At the ωB97X-D3(BJ) level, gaseous AlOF⁺ (doublet, cation of: fluorooxoaluminium) shows a harmonic vibrational frequency of mode 1 of 4 (ascending order) of 170 cm^-1, a harmonic vibrational frequency of mode 2 of 4 (ascending order) of 186 cm^-1, a harmonic vibrational frequency of mode 3 of 4 (ascending order) of 728 cm^-1 and a harmonic vibrational frequency of mode 4 of 4 (ascending order) of 1105 cm^-1.

At the HSE06 on r2SCAN geometries (VASP) level, antimony substituting for silicon at a double Shockley-type stacking fault on (0001), (6,2) in Zhdanov notation, in carborundum (P63mc, #186) (4H polytype, Zhdanov numbers counted towards the Si face, charge +1) (remark: not checked against measurements; uncertain by about 0.01 eV from the potential step across the fault) shows a segregation energy (on the site nearest the fault plane, negative if bound, from the bulk's hexagonal site, from the side of the polar fault on which the guest's energy is lower) of 0.117 eV and a segregation energy (on the lowest site near the fault, negative if bound, from the bulk's hexagonal site, from the side of the polar fault on which the guest's energy is lower) of 0.048 eV.